Calculated properties

1. diamond cubic silicon, (H_i–Zn_Si) defect complex, charge 0, spin 1/2, about C1 symmetry, nucleus: Si with 4 Si at 2.36 to 2.37 Å, 6.01 Å from the atom with the most spin: r2SCAN on HSE06 geometries (remark: probably depends on the cell's size; the isotropic part lacks core polarization) isotropic ²⁹Si hyperfine coupling a -7.04 MHz, axial ²⁹Si hyperfine coupling b (A∥ = a + 2b) -4.07 MHz